DFT results

PBEsol predicts that the magnesium hafnium platinum antimonide MgHfPt2Sb2 in I-42d, No. 122 has a formation energy of -0.87 eV per atom.

HSE06 gives the (110) face of gadolinium copper oxide Gd3CuO6 in P-1, No. 2 (d_slab = 11.8 Å) a largest spin moment on one atom of 6.920 μB.

HSE06 predicts that Te substituting for Nb in tetragonal YNbO4 in I41/a (1 in 10) has a substitution energy of 7.96 eV.

HSE06 predicts that the (110) face of W-Pd-Cu compound WPd3Cu2 in P4/mmm, No. 123 (d_slab = 3.9 Å) has a calculated band gap of 0.00 eV.

AM05 predicts that a neutral missing W atom (v_W) in hafnium niobium tungsten nitride HfNb2WN4 in P-6m2, No. 187 (32 atoms per supercell, pure elements as reference) (remark: doubtful: it includes the strain energy of another functional's geometry) has a formation energy of -0.53 eV.

PBEsol predicts that the Ti-Mo-Al compound TiMo2Al2 in P4/mbm, No. 127 has a volume of 15.2 Å³ per atom.

r²SCAN predicts that the strontium calcium nitride SrCa2N2 in P-3m1, No. 164 has an electron effective mass of 0.28 electron masses.

r²SCAN predicts that the Zr-Ti-Ag compound Zr3Ti2Ag in P4/mmm, No. 123 has a density of states within about 0.2 eV of the Fermi level of 1.104 states/eV per atom.

rMS-RPBEl predicts that a neutral Rh-on-Hf antisite in Hf3Rh2Al3 in P-62m (24-atom cell, from the pure elements) (remark: doubtful: it includes the strain energy of another functional's geometry) has a formation energy of 0.64 eV.

PBEsol gives a Se atom occupying a Cl lattice site (Se_Cl) in BaVO3Cl in Pnma, No. 62 (1 of 8 replaced) a substitution energy of 3.44 eV.

r²SCAN gives a Hf atom occupying a Nb lattice site (Hf_Nb) in vanadium niobium oxide VNbO4 in Pmma, No. 51 (1 of 4 replaced) a net spin moment of the cell of 7 μB and a largest spin moment on one atom of 1.401 μB.

MACE-MPA-0 (machine-learned potential) gives the ordered GaP0.2As0.4Sb0.4 (010) surface in Cm, No. 8 (d_slab = 8.2 Å) a surface energy of 0.48 J/m².